crystal, space group, system, theory, hydrolysis reaction energy ΔE for GeH4 generation [eV per H₂O]
TiGeSi, C2/c, anion: Ge, DFT (r2SCAN), -1.40